DFT results

Task: estimate the DFT-PBEsol result for ordered Hf0.25Ti0.25Zr0.5O2 [I-42m] (+0.75% biaxial strain parallel to (001)) (remark: without LO-TO splitting).
Answer: top optical phonon 723 cm⁻¹